monoclinic hafnium oxide (P2₁/c, No. 14), substitutional P impurity at the O site (P_{O}), charge 0, spin 1/2, on the O site with 3 Hf at a mean 2.08 Å, about C1 symmetry, nucleus: Hf with 6 O at 2.03 to 2.24 Å and 1 P at 2.75 Å, 2.75 Å from the atom with the most spin by DD-PBE0 on HSE06 geometries (remark: this charge is never the stable one; the isotropic part lacks core polarization) => Hf-177 isotropic HFCC 23.1 MHz, dipolar ¹⁷⁷Hf hyperfine coupling constant T (A∥ = a_iso + 2T) 3.02 MHz